PBE run on YScSi2O7 (space group C2), +2% biaxial strain in the (001) plane, other dimensions held finished: mean NN distance = 1.757 Å, minimum first-shell distance around Si = 1.652 Å, largest Si–ligand distance in the first coordination shell = 1.659 Å
r2SCAN run on WReSe4, atomically thin sheet, +3.6% biaxial strain in its plane finished: mean NN distance = 2.533 Å, distance between the outermost atomic planes = 3.609 Å, minimum first-shell distance around Re = 2.509 Å, largest Re–ligand distance in the first coordination shell = 2.879 Å
PBEsol run on ordered YSc0.75In0.25N2 (space group P2/m), +2% uniaxial strain along [001], other dimensions held finished: mean NN distance = 2.323 Å, minimum first-shell distance around N = 2.275 Å, largest N–ligand distance in the first coordination shell = 2.427 Å
PBEsol run on Al2NAs (space group Pm), on the lattice of Ga2NAs finished: mean NN distance = 2.059 Å, average distance from the Al site to the atoms in its nearest-neighbour shell = 2.051 Å